Calculated properties

LDA predicts that a neutral Cl vacancy (next to 1 Cs, 3 K and 2 Rb) in CsRbK2Cl4 [P2/m] (32-atom cell) (remark: doubtful: the moment doesn't fit the electron count, so bands are partly filled on this k-mesh) has a M_tot per cell of 0.856 Bohr magnetons and a highest spin moment of any atom of 0.215 Bohr magnetons. LDA predicts that Mn on the Fe site (site 1 of 3) in W2Fe3Al2 [R3m, no. 160] (substituted fraction x = 1/12) (remark: doubtful) has a M_tot per cell of 0.319 Bohr magnetons and a highest spin moment of any atom of 0.085 Bohr magnetons. PBEsol predicts that Sb substituting for Ni in NiWO4 [P2/c] (1 in 4) (remark: not the ground state) has a M_tot per cell of 5 Bohr magnetons and a highest spin moment of any atom of 1.417 Bohr magnetons. r2SCAN gives Sc substituting for Ba in Ba2LaNbO6 [C2/m] (1 in 6) a M_tot per cell of 1 Bohr magnetons and a highest spin moment of any atom of 0.214 Bohr magnetons. HSE06 predicts that Au on the Hg site in HgRhF6 [R-3, no. 148] (substituted fraction x = 1/4) has a M_tot per cell of 5 Bohr magnetons and a highest spin moment of any atom of 0.900 Bohr magnetons. r²SCAN0 predicts that P on the Se site in SrLaAsSe [R3m, no. 160] (substituted fraction x = 1/7) (remark: doubtful) has a M_tot per cell of 1 Bohr magnetons. DD-RSH-CAM predicts that Ni on the Mn site in Rb2NaMnF6 [I4/mmm, no. 139] (substituted fraction x = 1/4) has a M_tot per cell of 13 Bohr magnetons and a highest spin moment of any atom of 3.562 Bohr magnetons. r²SCAN+rVV10 gives a neutral Ge-site vacancy (next to 1 Ge, 1 Si and 2 Sn) in SnGe5Si8 [Cm, no. 8] (cell size N_atoms = 42) (remark: doubtful: the moment doesn't fit the electron count, so bands are partly filled on this k-mesh) a M_tot per cell of 1.167 Bohr magnetons and a highest spin moment of any atom of 0.196 Bohr magnetons. PBEsol+SOC predicts that a neutral Si-site vacancy (site 1 of 3) in ordered Ge1.5Si1.5N4 [Cc, no. 9] (cell size N_atoms = 28) has a M_tot per cell of 4 Bohr magnetons, a highest spin moment of any atom of 0.629 Bohr magnetons and a maximum magnitude of the site-projected orbital moment of 0.002 Bohr magnetons. LDA predicts that a neutral Ga-site vacancy (site 3 of 4) in ordered Ga0.8Al0.2P0.4As0.6 [P1, no. 1] (cell size N_atoms = 30) (remark: doubtful) has a M_tot per cell of 0.469 Bohr magnetons and a highest spin moment of any atom of 0.054 Bohr magnetons. r²SCAN+D3(BJ) gives vanadium on the Te site in Na2SiTeO6 [R3, no. 146] (substituted fraction x = 1/4) a M_tot per cell of 1 Bohr magnetons and a highest spin moment of any atom of 0.162 Bohr magnetons. PBEsol predicts that F on the O site in LiNO3 [C2/c, no. 15] (substituted fraction x = 1/18) (remark: doubtful: it relaxed to a cell whose proportions differ from the given one's by over 8%) has a M_tot per cell of 1 Bohr magnetons and a highest spin moment of any atom of 0.317 Bohr magnetons. Hartree-Fock gives V substituting for Al in MgAl2O4 [Cmcm] (1 in 12) a M_tot per cell of 2 Bohr magnetons and a highest spin moment of any atom of 1.707 Bohr magnetons. PBEsol gives Se substituting for Cl in Rb2ZrClBr5 [I4mm] (1 in 4) a M_tot per cell of 1 Bohr magnetons and a highest spin moment of any atom of 0.477 Bohr magnetons. HSEsol gives Sb on the Te site (next to 3 Ti) in TiMnTe4 [P-3m1, no. 164] (substituted fraction x = 1/16) a M_tot per cell of 13.1 Bohr magnetons and a highest spin moment of any atom of 4.018 Bohr magnetons. r²SCAN-L gives Sb on the Ge site in MgLa2GeO6 [R-3, no. 148] (substituted fraction x = 1/7) a M_tot per cell of 1 Bohr magnetons and a highest spin moment of any atom of 0.321 Bohr magnetons. r2SCAN gives Zr on the Nb site in Sr2AlNbO6 [Fm-3m, no. 225] (substituted fraction x = 1/4) (remark: doubtful) a M_tot per cell of 0.332 Bohr magnetons and a highest spin moment of any atom of 0.031 Bohr magnetons. PBEsol predicts that Na on the Sr site in SrPdBi2O6 [R3, no. 146] (substituted fraction x = 1/4) has a M_tot per cell of 1 Bohr magnetons and a highest spin moment of any atom of 0.112 Bohr magnetons. r²SCAN+D3(BJ)-ATM gives Rh on the Cu site in ilmenite-type CuVO3 [R-3, no. 148] (substituted fraction x = 1/8) a M_tot per cell of 2 Bohr magnetons and a highest spin moment of any atom of 0.628 Bohr magnetons. rSCAN predicts that a neutral Sn-site vacancy (site 2 of 3) in ordered Sn0.5Ge0.5 [P-6m2, no. 187] (cell size N_atoms = 36) (remark: doubtful: the moment doesn't fit the electron count, so bands are partly filled on this k-mesh) has a M_tot per cell of 0.743 Bohr magnetons and a highest spin moment of any atom of 0.141 Bohr magnetons. r2SCAN gives a neutral F-site vacancy (5-fold site) in Cs2InF5 [P4/mmm, no. 123] (cell size N_atoms = 32) a M_tot per cell of 1 Bohr magnetons and a highest spin moment of any atom of 0.137 Bohr magnetons. r2SCAN gives Si on the P site in cristobalite-type PNO [I212121, no. 24] (substituted fraction x = 1/12) a M_tot per cell of 1 Bohr magnetons and a highest spin moment of any atom of 0.274 Bohr magnetons. MGGAC predicts that Be substituting for Ge in α-cristobalite GeO2 [P41212] (1 in 8) has a M_tot per cell of 2 Bohr magnetons and a highest spin moment of any atom of 0.444 Bohr magnetons. optB88-vdW gives Ni on the Cu site in LiCuIn2S4 [I-4, no. 82] (substituted fraction x = 1/4) a M_tot per cell of 1 Bohr magnetons and a highest spin moment of any atom of 0.821 Bohr magnetons. r2SCAN gives As on the O site (next to 4 La) in pyrochlore-type La2Zr2O7 (substituted fraction x = 1/28) a M_tot per cell of 1 Bohr magnetons and a highest spin moment of any atom of 0.480 Bohr magnetons. LDA predicts that a neutral Mo-site vacancy in CaMoO4 [I41/amd, no. 141] (cell size N_atoms = 48) has a M_tot per cell of 6 Bohr magnetons and a highest spin moment of any atom of 1.324 Bohr magnetons. TASK gives a neutral Bi-site vacancy (site 2 of 2) in ZnBi2MnO6 [R3, no. 146] (cell size N_atoms = 30) a M_tot per cell of 6.005 Bohr magnetons and a highest spin moment of any atom of 3.117 Bohr magnetons. HSE06 gives a neutral Cu-site vacancy in CsCuSe4 [P212121, no. 19] (cell size N_atoms = 48) (remark: doubtful) a M_tot per cell of 0.999 Bohr magnetons. N12 predicts that a neutral Cu-on-Mn antisite defect in stannite CuMn2InSe4 (cell size N_atoms = 32) has a M_tot per cell of 4 Bohr magnetons and a highest spin moment of any atom of 4.021 Bohr magnetons. PBEsol+U predicts that Ni on the W site in triclinic CuWO4 (substituted fraction x = 1/4) (remark: not the ground state) has a M_tot per cell of 3.975 Bohr magnetons and a highest spin moment of any atom of 0.761 Bohr magnetons. optB88-vdW gives Hg on the Ag site in CaAg2S2 [P-3m1, no. 164] (substituted fraction x = 1/18) (remark: doubtful: the moment doesn't fit the electron count, so bands are partly filled on this k-mesh) a M_tot per cell of 0.892 Bohr magnetons and a highest spin moment of any atom of 0.190 Bohr magnetons. r²SCAN+D3(BJ)-ATM predicts that a neutral Ga-site vacancy (site 1 of 2) in ordered Ga0.4Al0.6N [R3m, no. 160] (cell size N_atoms = 40) has a M_tot per cell of 3 Bohr magnetons and a highest spin moment of any atom of 0.617 Bohr magnetons.